Calculated properties

a mean-field microkinetic model on r2SCAN+rVV10//rev-vdW-DF2 (worse than guessing on published processes) gives thermal ALD of CoAl on Al/Co-terminated CoAl(110) from Co2(CO)8, then AlCl3, then H2 (doses: 10 Pa for 2 s then 100 Pa for 10 s then 100 Pa for 10 s, with 5 s purges) (remark: this model missed its lab check; growth from the precursor alone may be false; the model has no sink for the precursor's carbon, so any that stays limits growth; the slab's lower magnetic state isn't used; unlimited, CVD-like growth from an endless supply of gas, off the film's composition, with solid Al2O3 favoured) a net Al GPC at 400 °C of 0.032 atoms/nm². r2SCAN ΔSCF on r2SCAN+rVV10 geometries predicts that an O atom (bonded to C, and to Zr of the surface; O-C 1.16 Å, O-surface Zr 2.49 Å; one of 2 alike) of intact adsorbed dicobalt hexacarbonyl tert-butylacetylene on pristine (-111) facet of m-ZrO2 (coverage 0.75 per nm²) (remark: its lab check passed, but had no case like this; at best metastable, as a reacted form is lower; less sure, as electrons probably drifted into a level that the hole pulls down) has an O 1s binding energy (referenced to the vacuum level of the adsorbate-free surface, calibrated to one measured line) of 538.30 eV, an O 1s CLS relative to the substrate component of 3.15 eV and a core-hole screening contribution to the O 1s BE shift relative to the substrate signal of 0.72 eV. GGA-PBEsol gives the band of the antisymmetric deformation of CH3 bonded to C (4 modes per cell) at the reacting site after the step O-H* + Hf(MeCp)2Me(OMe) → O-Hf(MeCp)2Me* + MeOH on α-cristobalite SiO2(101) with a single-silanol density of 4.9 nm⁻² (1.6 nm² cell) (remark: not checked against measurements; the product may have lower forms; rough, from few k-points) an IIR per cell (in-plane, x + y) of 32 km/mol. r2SCAN+rVV10 gives a loss peak (mostly the O-H stretch of OH bonded to Ga) in the infrared difference spectrum (after less before, reacting groups only, field normal to the surface, 20 cm-1 line width) of the step O-HfCl3* + H2O → O-HfCl2(OH)* + HCl (earlier: HfCl4 binds at O-H and loses Cl as HCl) on amorphous InGaZnO4 with 6.9 OH per nm² (1.2 nm² cell) (remark: such values missed their lab check in r2SCAN+rVV10; one small patch, and a learned potential made the glass; other bonds also changed, which the equation doesn't show; the product may have lower forms) a harmonic frequency of 3798 cm^-1. optB86b-vdW on r2SCAN geometries gives vacancy-mediated migration of Be in CoSi2 [Fm-3m] (on Si's site, paired with a vacancy of Si, rich limits set by the pure elements or spontaneous vacancies, ignoring other compounds) (remark: the same calculation in r2SCAN missed its lab check; an upper bound; diffusion in real samples may be far faster) an activation energy of diffusion with equilibrium vacancies, Co-rich of 2.99 eV and an activation energy of diffusion with equilibrium vacancies, Si-rich of 3.66 eV. ωB97X-D3(BJ) predicts that the gas-phase reaction Hf(N(CH3)2)3Cp + cyclo[CH2SiH2CH2SiH2] → Hf(CH2SiH2CH2SiH2(cyclo[CHCHCHCHCH]))(N(CH3)2)3 (second reactant: a molecular model of a carbosilane ring of two Si; surface modeled: a low-k organosilicate) has a reaction entropy change ΔS at 298 K and a pressure of 1 bar of -163.6 J/(mol K) and a zero-point energy difference (products minus reactants) of 1.4 kJ/mol. collision-limit rate theory on r2SCAN-D4//ωB97X-D3(BJ) predicts that gas-phase ligand exchange between Hf(CH3)I3 and Al(CH3)3 to form Hf(CH3)2I2 and Al(CH3)2I (remark: not checked against measurements; no saddle was found, and the real rate may be far lower) has an upper-bound log₁₀[k∞(100 °C)/(cm³ molec⁻¹ s⁻¹)] of -11.4, an upper-bound log₁₀[k∞(200 °C)/(cm³ molec⁻¹ s⁻¹)] of -10.7, an upper-bound log₁₀[k∞(300 °C)/(cm³ molec⁻¹ s⁻¹)] of -10.3 and an upper-bound log₁₀[k∞(400 °C)/(cm³ molec⁻¹ s⁻¹)] of -10.0. PBE0-D3(BJ) on r2SCAN+rVV10 geometries predicts that the reaction Si-N + HCl → Si-Cl + H-N of one molecule with one Si-N bond in Si4O5N2 in the amorphous state (at one 1.71 Å bond picked as typical, with the attacked Si bonded to 1 O and 3 N, and the leaving N to 3 Si at angles of 113° and 119° to the bond) (remark: the same calculation in r2SCAN+rVV10 missed its lab check on reaction energies; a learned potential made the glass; the attacked bond doesn't fully break) has an E(product) − E(empty glass) − E(free molecule) of 1.09 eV. ωB97M-V/C-PCM//B3LYP-D4 with no outer waters predicts that the aqueous equilibrium [Sn(C3H4N2)(H2O)3]²⁺ + C3H4N2 ⇌ [Sn(C3H4N2)2(H2O)2]²⁺ + H2O (ligand, in any protonation state: imidazole) (remark: the same calculation in ωB97M-V/SMD missed its lab check) has a log10 of the complex formation constant at 25 °C of 5.0. rev-vdW-DF2 predicts that Zr(CH3C(CH2)CH3)Cp2Cl adsorbed on Al-terminated D023-ZrAl3(110) (remark: this method missed its lab check) has a ΔEf [Zr(s), CH4(g), HCl(g), H2(g) reference] of 9.92 eV. a collision-limit estimate on ωB97M-V//PBE0-D3(BJ) gives the gas-phase reaction GaMe2(CF3) → GaMe2 + CF3 (remark: not checked against measurements) a log10 of an upper bound on the high-pressure rate constant in s⁻¹ at 200 °C of -17.4, a log10 of an upper bound on the high-pressure rate constant in s⁻¹ at 300 °C of -11.1 and a log10 of an upper bound on the high-pressure rate constant in s⁻¹ at 400 °C of -6.7. LAK with a full core hole on r2SCAN geometries gives an O atom (of a hydroxyl; neighbours In at 2.20 Å (which has 6 O), In at 2.23 Å (6 O), In at 2.29 Å (6 O); H at 0.995 Å; 1.0 Å from the defect) at interstitial H (charge +1; as a hydroxyl; nearest metals In at 2.6 Å, In at 2.7 Å, In at 2.7 Å, In at 2.8 Å and In at 3.0 Å) in amorphous In-Zn-O with In:Zn = 5:1 (1 eV broadening, energy scale calibrated to ZnO's measured peak) (remark: such values missed their lab check; a learned potential made the glass) a photon energy at which the O K-edge absorption cross section first reaches 0.25 Mb of 533.55 eV, an O K-edge XAS centroid (528–548 eV) of 539.15 eV, a 1st peak energy in O K-XANES (of 2 peaks) of 535.2 eV and a photon energy of O K-edge absorption peak 2 of 2 of 539.2 eV. LAK on r2SCAN geometries predicts that a Ga atom (neighbours O at 1.84, 1.86, 1.87 and 1.89 Å; nearest metal Ga at 2.84 Å; 6.2 Å from the defect) at an O vacancy holding one H (charge 0; as H on metal; the missing O was bonded to 1 In, 1 Ga and 1 Zn; nearest metals Zn at 2.3 Å, Ga at 2.4 Å, In at 2.6 Å, Ga at 2.9 Å and Zn at 3.1 Å) in non-crystalline In–Ga–Zn oxide with [In]:[Ga]:[Zn] = 1:4:1 (remark: not checked against measurements; a learned potential made the glass; the isotropic part lacks core polarization; this form is never the stable one in HSE06) has an isotropic hyperfine coupling a_iso of gallium-69 of 54.4 MHz, a ⁶⁹Ga principal HFCC (smallest in magnitude) of 52.2 MHz, a ⁶⁹Ga hyperfine tensor eigenvalue of second-largest magnitude of 52.6 MHz and a principal ⁶⁹Ga hyperfine coupling constant of largest magnitude of 58.3 MHz. HSE gives As on N's site next to Mn on Ga's site in wurtzite GaN [P63mc] (charge 0, spin 2, about C3v symmetry, nucleus: Ga with 4 N at 1.92 to 1.96 Å, 3.26 Å from the atom with the most spin, mean of 6 alike) a CQ(⁶⁹Ga) of -8.62 MHz, an EFG asymmetry (Vxx − Vyy)/Vzz of 0.69, a local spin population from Voronoi analysis of 0.009 electrons, a s-orbital spin population in the atom's PAW sphere of 0.004 electrons, a p-projected spin magnetization within the atom's PAW sphere of 0.005 electrons and a d-orbital spin population in the atom's PAW sphere of 0.003 electrons. DD-PBE0 on HSE06 geometries gives antisite N on the B sublattice paired with an Al atom occupying a B lattice site in h-BN [P63/mmc] (at the measured lattice, charge -1, spin 1/2, about C1 symmetry, nucleus: N with 2 B at 1.41 to 1.42 Å and 1 Al at 1.80 Å, 3.6 Å from the atom with the most spin) (remark: this charge is never the stable one; a lower, rearranged state exists) an a_iso(¹⁴N) of 3.76 MHz, a ¹⁴N anisotropic hyperfine constant b (A∥ = a + 2b) of 0.53 MHz, an e²Qq/h (¹⁴N) of -1.77 MHz and a local spin population from Voronoi analysis of 0.009 electrons. r²SCAN gives diffusion of Pd along the Σ11 (113)[1-10] symmetric tilt GB in fcc Rh (remark: this method missed its lab check) a relative stability of substitutional Pd (energy above the lowest-energy Pd state there) of 0.00 eV and a relative energy of the substitutional Pd–vacancy pair on Rh sites, referenced to the most stable Pd state there of 1.42 eV. r²SCAN predicts that an Os atom occupying a Mg lattice site in MgO [Fm-3m] (charge 0) (remark: such values missed their lab check) has an initial-state EB(defective) − EB(pristine) for O 1s, averaged over 6 atoms 2.2 Å from the defect center of 0.47 eV. r2SCAN+rVV10 gives initially clean a-Al2O3 after O → 2 Cl exchange at 5.4 O sites per nm² (1.11 nm² cell) (remark: a rebuilt layer, which a real surface needn't reach; one patch of a glass that a learned potential made) a back bonds broken per computational cell of 8. r²SCAN predicts that interstitial Ti in amorphous HfSiO4 (charge +4, mean over cells' lowest sites) (remark: a learned potential made the glass) has a net Bader charge of Ti of 2.31 e and a M_tot of 0.0 Bohr magnetons. r2SCAN ΔSCF on r2SCAN+rVV10 geometries predicts that an O atom (in C3NiO3; bonded to C; one of 3 alike) of the adsorbed product of the step Ni(CO)4 → Ni(CO)3* + CO* on bare Al(111) (coverage 0.91 per nm²) (remark: not checked against measurements; the product may have lower forms) has an O 1s BE shift (after adding the work function of the surface without adsorbates, reference: O attached to C in Ni(CO)4 vapor) of -3.27 eV, an O 1s BE shift, initial-state part (adsorbate-free surface WF added, reference: O bonded to C in gas-phase Ni(CO)4) of -0.35 eV and an O 1s BE shift due to final-state effects, referenced to O bound to C in Ni(CO)4 vapor (WF of the adsorbate-free surface added to the BE) of -2.92 eV. ωB97M-V/SMD//B3LYP-D4 predicts that Sn–O bond cleavage in Sn(OH)2F-OSn(OH)3 (a cluster model of SnO2) by H2O2 in aqueous solution with the reagent's O–O bond left intact (3 further explicit waters, etchant at 1 mol/L, a path on which the metal first binds the new group) (remark: this method missed its lab check; includes the metal's uptake of water; the metal may hold too few waters; forms with a further bridge, which can be much lower, were left out) has an E_elec(PC) rel. to isolated reactants of -149.5 kJ/mol. G0W0@ωB97X-D3(BJ)//ωB97X-D3(BJ) predicts that gaseous Ir(iPr-amd)(CO) (name: carbonyl(N,N'-diisopropylacetamidinato)iridium) (remark: not checked against measurements) has a BE of occupied level 31 (levels counted from the highest, degeneracies grouped) of 33.2 eV. PBEsol ΔSCF on r2SCAN+rVV10 geometries gives a C atom (in C3H8AlO2; bonded to H, O and 2 C) of the adsorbed product of the step O-AlMe(OiPr)* + H2O → O-Al(OH)(OiPr)* + CH4 (earlier: AlMe2(OiPr) monomer binds at O-H and loses Me as CH4) on hydroxylated (0001) surface of hexagonal La2O3 with 10.0 OH groups per nm² (coverage 0.83 per nm²) (remark: not checked against measurements; one of several forms of this termination; the surface is metastable, as it has a lower form; the product may have lower forms; a little less sure, as it converged slowly) a C 1s binding energy shift relative to C bonded to H, O and 2 C in gas-phase AlMe2(OiPr) of -1.49 eV. LC-ωPBE-D3(BJ)/SMD//B3LYP-D4 gives the cleavage of the Cd–Se bond by HCl in water for the Cd(OH)(H2O)2-SeH cluster model of CdSe (3 further explicit waters, etchant at 1 mol/L, its parts already together, a path on which the metal first binds the new group) (remark: this method missed its lab check; the change with temperature is unreliable; the metal has fewer neighbors than in many solids, so may react far more easily than its film; the metal may hold too few waters; ωB97M-V's barriers on metals are below measured ones) a base-10 logarithm of the per-bond Eyring rate in s⁻¹ at 80 °C and a pre-associated etchant concentration of 1 mol L⁻¹ of 5.7.